Simulation summary

Calculations on Ru(acac)2(CO)<sub>2</sub>* → Ru(CH<sub>3</sub>C(O)CHC(CH<sub>2</sub>)O)(acac)(CO)<sub>2</sub>* + H* (acac = acetylacetonate) on Ru(0001) with a preadsorbed CO layer of 5.7 per nm² (1.59 nm² cell, acac: acetylacetonate) with harmonic transition-state theory on RPBE//rev-vdW-DF2 (remark: any barrier to entering the layer is left out; may be too fast, as any rise to the separated fragments isn't counted) yield a log10 γ (reaction probability per gas-phase collision with the surface, no blocking by the layer, 300 °C) of -26.6. Calculations on SiHCl<sub>3</sub>* → SiCl<sub>3</sub>* + H* on Si-terminated RhSi(011) (MnP type, b < a < c) with 10.1 F nm⁻² preadsorbed (in-plane cell area 1.58 nm²) with harmonic transition-state theory on r2SCAN+rVV10//rev-vdW-DF2 (remark: the same calculation in rev-vdW-DF2 missed its lab check on clean surfaces' barriers; the layer has a lower arrangement that the search missed; the surface itself rearranges; counts from the reactant's rearranged layer; the top may be too high, as its layer is in a higher form than the reactant's; may include a further rebuilding of the surface; any barrier to entering the layer is left out; may be too fast, as any rise to the separated fragments isn't counted) yield a log10 γ (reaction probability per gas-phase collision with the surface, no blocking by the layer, 300 °C) of -5.0. Calculations on the reaction Rh(acac)(cod)* → Rh(acac)* + cod* on Rh(111) precovered with 5.1 H per nm² (1.57 nm² cell, acac: acetylacetonate, cod: 1,5-cyclooctadiene) with harmonic transition-state theory on rev-vdW-DF2 (remark: this method missed its lab check on clean surfaces' barriers; any barrier to entering the layer is left out; only an estimate, as no saddle converged; may be too fast, as any rise to the separated fragments isn't counted) yield a log10 γ (reaction probability per gas-phase collision with the surface, no blocking by the layer, 300 °C) of 0.0. With harmonic transition-state theory on optB88-vdW//rev-vdW-DF2, we obtain for the reaction Mo(N(CH3)2)4* → Mo(CH3NCH2)(N(CH3)2)3* + H* on Si-terminated tetragonal MoSi2(112) precovered with 6.1 Cl per nm² (in-plane cell area 1.65 nm²) (remark: the same calculation in rev-vdW-DF2 missed its lab check on clean surfaces' barriers; the surface itself rearranges; the layer rearranges into a higher form than its reference, and a lower one may exist; the search may have missed a lower arrangement of the layer; may include a further rebuilding of the surface; any barrier to entering the layer is left out; may be too fast, as any rise to the separated fragments isn't counted) a log10 γ (reaction probability per gas-phase collision with the surface, no blocking by the layer, 300 °C) of -4.5. Calculations on the reaction HCOOH* → HCOO* + H* on Mo(321) precovered with 3.0 (CH3)3CN per nm² (1.67 nm² cell) with harmonic transition-state theory on RPBE//rev-vdW-DF2 (remark: the layer has a lower arrangement that the search missed; counts from the reactant's rearranged layer; the search may have missed a lower arrangement of the layer; any barrier to entering the layer is left out) yield a log10 γ (reaction probability per gas-phase collision with the surface, no blocking by the layer, 300 °C) of -10.6. With harmonic transition-state theory on r2SCAN+rVV10//rev-vdW-DF2, we obtain for the reaction Ti(N(CH3)2)2Cl2* → Ti(N(CH3)2)2Cl* + Cl* on Al-terminated γ-TiAl(110) precovered with 7.3 Cl per nm² (1.37 nm² cell) (remark: the same calculation in rev-vdW-DF2 missed its lab check on clean surfaces' barriers; the layer has a lower arrangement that the search missed; the saddle has no imaginary mode on a rigid slab; the surface itself rearranges; counts from the reactant's rearranged layer; the top may be too high, as its layer is in a higher form than the reactant's; the search may have missed a lower arrangement of the layer; may include a further rebuilding of the surface; the layer is metastable; any barrier to entering the layer is left out; the slab's lower magnetic state isn't used; may be too fast, as any rise to the separated fragments isn't counted) a log10 γ (reaction probability per gas-phase collision with the surface, no blocking by the layer, 300 °C) of -6.3. With harmonic transition-state theory on RPBE//rev-vdW-DF2, we obtain for dissociation of adsorbed Al(CH<sub>3</sub>)<sub>2</sub>Cl into Al(CH<sub>3</sub>)<sub>2</sub>* and Cl* on the Al/Ni-terminated (110) surface of NiAl at a Cl precoverage of 7.5 nm⁻² (in-plane cell area 0.94 nm²) (remark: no saddle was found on the path; may be too fast, as any rise to the separated fragments isn't counted) a log10 γ (reaction probability per gas-phase collision with the surface, no blocking by the layer, 300 °C) of -26.8. With harmonic transition-state theory on optB88-vdW//rev-vdW-DF2, we obtain for O<sub>2</sub>* dissociation to 2 O* on CH<sub>2</sub>CHCH<sub>2</sub>/Ir(211) at a coverage of 1.8 CH<sub>2</sub>CHCH<sub>2</sub>/nm² (in-plane cell area 1.09 nm²) (remark: the same calculation in rev-vdW-DF2 missed its lab check on clean surfaces' barriers; any barrier to entering the layer is left out; no saddle was found on the path) a log10 γ (reaction probability per gas-phase collision with the surface, no blocking by the layer, 300 °C) of 0.0.